{"compound": "monoclinic Fe2Te4V", "space_group": "C2/m", "method": "r2SCAN meta-GGA", "states at the Fermi level per eV per atom of its element (Fe 3d)": 0.58, "states at the Fermi level per eV per atom of its element (V 3d)": 0.72, "states at the Fermi level per eV per atom of its element (Te 5s)": 0.009, "states at the Fermi level per eV per atom of its element (Te 5p)": 0.30}
{"compound": "orthorhombic InLa2Zn5", "space_group": "Cmcm", "method": "r2SCAN meta-GGA", "states at the Fermi level per eV per atom of its element (La 5d)": 0.90, "states at the Fermi level per eV per atom of its element (La 4f)": 0.11, "states at the Fermi level per eV per atom of its element (Zn 3d)": 0.008, "states at the Fermi level per eV per atom of its element (In 5s)": 0.020, "states at the Fermi level per eV per atom of its element (In 5p)": 0.65}
{"compound": "tetragonal CaGe2Rh2Sr", "space_group": "P4mm", "method": "r2SCAN meta-GGA", "states at the Fermi level per eV per atom of its element (Sr 4d)": 0.73, "states at the Fermi level per eV per atom of its element (Ca 3d)": 0.56, "states at the Fermi level per eV per atom of its element (Rh 4d)": 0.43, "states at the Fermi level per eV per atom of its element (Ge 4s)": 0.077, "states at the Fermi level per eV per atom of its element (Ge 4p)": 0.43}
{"compound": "cubic CuGa5O8", "space_group": "F-43m", "method": "r2SCAN meta-GGA", "states at the Fermi level per eV per atom of its element (Cu 3d)": 2.41, "states at the Fermi level per eV per atom of its element (Ga 4s)": 0.006, "states at the Fermi level per eV per atom of its element (Ga 4p)": 0.008, "states at the Fermi level per eV per atom of its element (O 2p)": 0.052}
{"compound": "Sc2Zn3Ga", "space_group": "Fmmm", "method": "r2SCAN meta-GGA", "states at the Fermi level per eV per atom of its element (Sc 3d)": 1.04, "states at the Fermi level per eV per atom of its element (Zn 3d)": 0.016, "states at the Fermi level per eV per atom of its element (Ga 4s)": 0.007, "states at the Fermi level per eV per atom of its element (Ga 4p)": 0.33}
{"compound": "trigonal AuCu2Pt3", "space_group": "P-3m1", "method": "r2SCAN meta-GGA", "states at the Fermi level per eV per atom of its element (Pt 5d)": 0.57, "states at the Fermi level per eV per atom of its element (Cu 3d)": 0.15, "states at the Fermi level per eV per atom of its element (Au 5d)": 0.074}
{"compound": "SrCaZn", "space_group": "P4/mmm", "method": "r2SCAN meta-GGA", "states at the Fermi level per eV per atom of its element (Sr 4d)": 0.94, "states at the Fermi level per eV per atom of its element (Ca 3d)": 0.63, "states at the Fermi level per eV per atom of its element (Zn 3d)": 0.006}
{"compound": "NaPb3", "space_group": "Pm-3m", "method": "r2SCAN meta-GGA", "states at the Fermi level per eV per atom of its element (Pb 6s)": 0.093, "states at the Fermi level per eV per atom of its element (Pb 6p)": 0.71}
{"compound": "BaY4Zn5", "space_group": "P4/mmm", "method": "r2SCAN meta-GGA", "states at the Fermi level per eV per atom of its element (Ba 5d)": 0.68, "states at the Fermi level per eV per atom of its element (Y 4d)": 1.32, "states at the Fermi level per eV per atom of its element (Zn 3d)": 0.017}
{"compound": "orthorhombic CCaPRu2", "space_group": "Cmcm", "method": "r2SCAN meta-GGA", "states at the Fermi level per eV per atom of its element (Ca 3d)": 0.21, "states at the Fermi level per eV per atom of its element (Ru 4d)": 0.67, "states at the Fermi level per eV per atom of its element (C 2p)": 0.13, "states at the Fermi level per eV per atom of its element (P 3p)": 0.16}
{"compound": "Cu2Ag2Au3", "space_group": "Cmmm", "method": "r2SCAN meta-GGA", "states at the Fermi level per eV per atom of its element (Cu 3d)": 0.096, "states at the Fermi level per eV per atom of its element (Ag 4d)": 0.031, "states at the Fermi level per eV per atom of its element (Au 5d)": 0.091}
{"compound": "monoclinic Ba3In2Ir", "space_group": "C2/c", "method": "r2SCAN meta-GGA", "states at the Fermi level per eV per atom of its element (Ba 5d)": 0.55, "states at the Fermi level per eV per atom of its element (Ir 5d)": 0.53, "states at the Fermi level per eV per atom of its element (In 5s)": 0.022, "states at the Fermi level per eV per atom of its element (In 5p)": 0.81}
{"compound": "C40 tantalum digermanide", "method": "r2SCAN meta-GGA", "states at the Fermi level per eV per atom of its element (Ta 5d)": 0.75, "states at the Fermi level per eV per atom of its element (Ge 4s)": 0.037, "states at the Fermi level per eV per atom of its element (Ge 4p)": 0.15}
{"compound": "monoclinic SiSr3Zn3", "space_group": "C2/m", "method": "r2SCAN meta-GGA", "states at the Fermi level per eV per atom of its element (Sr 4d)": 0.79, "states at the Fermi level per eV per atom of its element (Zn 3d)": 0.008, "states at the Fermi level per eV per atom of its element (Si 3p)": 0.39}
{"compound": "orthorhombic HfTe5 (hafnium pentatelluride)", "space_group": "Cmcm", "method": "r2SCAN+rVV10", "states at the Fermi level per eV per atom of its element (Hf 5d)": 0.012, "states at the Fermi level per eV per atom of its element (Te 5s)": 0.002, "states at the Fermi level per eV per atom of its element (Te 5p)": 0.035}
{"compound": "SrNiBi2", "space_group": "P4/nmm", "method": "r2SCAN+rVV10", "states at the Fermi level per eV per atom of its element (Sr 4d)": 0.48, "states at the Fermi level per eV per atom of its element (Ni 3d)": 0.83, "states at the Fermi level per eV per atom of its element (Bi 6s)": 0.022, "states at the Fermi level per eV per atom of its element (Bi 6p)": 0.53}
{"compound": "orthorhombic AlBa2CaSi2", "space_group": "Ibam", "method": "r2SCAN meta-GGA", "states at the Fermi level per eV per atom of its element (Ba 5d)": 0.80, "states at the Fermi level per eV per atom of its element (Ca 3d)": 0.32, "states at the Fermi level per eV per atom of its element (Al 3p)": 0.15, "states at the Fermi level per eV per atom of its element (Si 3p)": 0.11}
{"compound": "Ba2Pt6ZnGe", "space_group": "C2/m", "method": "r2SCAN meta-GGA", "states at the Fermi level per eV per atom of its element (Ba 5d)": 0.10, "states at the Fermi level per eV per atom of its element (Pt 5d)": 0.19, "states at the Fermi level per eV per atom of its element (Zn 3d)": 0.010, "states at the Fermi level per eV per atom of its element (Ge 4s)": 0.010, "states at the Fermi level per eV per atom of its element (Ge 4p)": 0.20}
{"compound": "rhombohedral GaRhRu2Sc4", "space_group": "R-3m", "method": "r2SCAN meta-GGA", "states at the Fermi level per eV per atom of its element (Sc 3d)": 0.50, "states at the Fermi level per eV per atom of its element (Ru 4d)": 0.43, "states at the Fermi level per eV per atom of its element (Rh 4d)": 0.28, "states at the Fermi level per eV per atom of its element (Ga 4s)": 0.072, "states at the Fermi level per eV per atom of its element (Ga 4p)": 0.56}
{"compound": "orthorhombic CrFe2Zn", "space_group": "Cmm2", "method": "r2SCAN meta-GGA", "states at the Fermi level per eV per atom of its element (Cr 3d)": 0.90, "states at the Fermi level per eV per atom of its element (Fe 3d)": 0.46, "states at the Fermi level per eV per atom of its element (Zn 3d)": 0.014}
{"compound": "Sc3NbAl8", "space_group": "R3m", "method": "r2SCAN meta-GGA", "states at the Fermi level per eV per atom of its element (Sc 3d)": 0.75, "states at the Fermi level per eV per atom of its element (Nb 4d)": 1.05, "states at the Fermi level per eV per atom of its element (Al 3p)": 0.11}
{"compound": "tetragonal BaCo2NdO5", "space_group": "P4/mmm", "method": "r2SCAN+U", "states at the Fermi level per eV per atom of its element (Ba 5d)": 0.004, "states at the Fermi level per eV per atom of its element (Nd 5d)": 0.010, "states at the Fermi level per eV per atom of its element (Co 3d)": 0.21, "states at the Fermi level per eV per atom of its element (O 2p)": 0.10}
{"compound": "orthorhombic Cr2GePd8", "space_group": "Immm", "method": "r2SCAN meta-GGA", "states at the Fermi level per eV per atom of its element (Cr 3d)": 1.65, "states at the Fermi level per eV per atom of its element (Pd 4d)": 0.45, "states at the Fermi level per eV per atom of its element (Ge 4s)": 0.071, "states at the Fermi level per eV per atom of its element (Ge 4p)": 0.27}
{"compound": "Ba8PdZn2", "space_group": "C2/m", "method": "r2SCAN meta-GGA", "states at the Fermi level per eV per atom of its element (Ba 5d)": 0.90, "states at the Fermi level per eV per atom of its element (Pd 4d)": 0.10, "states at the Fermi level per eV per atom of its element (Zn 3d)": 0.004}
{"compound": "hexagonal CaS2Y", "space_group": "P63/mmc", "method": "r2SCAN meta-GGA", "states at the Fermi level per eV per atom of its element (Ca 3d)": 0.35, "states at the Fermi level per eV per atom of its element (Y 4d)": 0.77, "states at the Fermi level per eV per atom of its element (S 3p)": 0.058}
{"compound": "tetragonal BiLa2Pd4Sn3", "space_group": "P-4m2", "method": "r2SCAN meta-GGA", "states at the Fermi level per eV per atom of its element (Bi 6p)": 0.32}
{"compound": "orthorhombic CuGa4RhSc2", "space_group": "Amm2", "method": "r2SCAN meta-GGA", "states at the Fermi level per eV per atom of its element (Sc 3d)": 0.69, "states at the Fermi level per eV per atom of its element (Rh 4d)": 0.33, "states at the Fermi level per eV per atom of its element (Cu 3d)": 0.081, "states at the Fermi level per eV per atom of its element (Ga 4s)": 0.025, "states at the Fermi level per eV per atom of its element (Ga 4p)": 0.24}
{"compound": "MgPtZn2", "space_group": "Fm-3m", "method": "r2SCAN meta-GGA", "states at the Fermi level per eV per atom of its element (Pt 5d)": 0.18, "states at the Fermi level per eV per atom of its element (Zn 3d)": 0.006}
{"compound": "orthorhombic Ag3Pd3Pt2", "space_group": "Immm", "method": "r2SCAN meta-GGA", "states at the Fermi level per eV per atom of its element (Pd 4d)": 0.72, "states at the Fermi level per eV per atom of its element (Pt 5d)": 1.02, "states at the Fermi level per eV per atom of its element (Ag 4d)": 0.12}
{"compound": "monoclinic SbSeTe2Y4", "space_group": "P2/m", "method": "r2SCAN+rVV10", "states at the Fermi level per eV per atom of its element (Y 4d)": 0.73, "states at the Fermi level per eV per atom of its element (Sb 5s)": 0.006, "states at the Fermi level per eV per atom of its element (Sb 5p)": 0.078, "states at the Fermi level per eV per atom of its element (Te 5s)": 0.005, "states at the Fermi level per eV per atom of its element (Te 5p)": 0.083, "states at the Fermi level per eV per atom of its element (Se 4p)": 0.041}
{"compound": "trigonal Ga2LaMgPt2", "space_group": "P-3m1", "method": "r2SCAN meta-GGA", "states at the Fermi level per eV per atom of its element (La 5d)": 0.89, "states at the Fermi level per eV per atom of its element (La 4f)": 0.10, "states at the Fermi level per eV per atom of its element (Pt 5d)": 0.28, "states at the Fermi level per eV per atom of its element (Ga 4s)": 0.046, "states at the Fermi level per eV per atom of its element (Ga 4p)": 0.73}
{"compound": "rhombohedral CaIn4MnO8", "space_group": "R3m", "method": "r2SCAN+U", "states at the Fermi level per eV per atom of its element (Ca 3d)": 0.006, "states at the Fermi level per eV per atom of its element (Mn 3d)": 0.25, "states at the Fermi level per eV per atom of its element (In 5s)": 0.004, "states at the Fermi level per eV per atom of its element (In 5p)": 0.002, "states at the Fermi level per eV per atom of its element (O 2p)": 0.031}